When Sc5Ir2In4 in Pbam is calculated with r2SCAN meta-GGA, the theoretical electronic band gap is 0.00 eV.
When sodium platinum fluoride (NaPtF5) in #15 is calculated with r2SCAN meta-GGA, the theoretical electronic band gap is 0.88 eV.